Simulation summary

## Hf5SnSe12 (F222)
HSE06 results
remark: doubtful: it includes the strain energy of another functional's geometry
energy of mixing from SnSe2 and HfSe2 in the Fdd2 structure: 41.49 meV/atom